Computed values

SevenNet-l3i5+D3(BJ) (machine-learned potential) predicts that a neutral O vacancy (site 13 of 14) in SiO2 (space group Cm) (36-atom cell, O-rich) has a defect formation energy of 5.54 eV.
r2SCAN+D4 predicts that neutral As(Sb) (next to 2 Al and 2 B) in triclinic AlAsBSb (space group P1, No. 1) (pure-element reservoirs, 48-atom supercell) (remark: doubtful: it includes the strain energy of another functional's geometry) has a defect formation energy of -0.66 eV.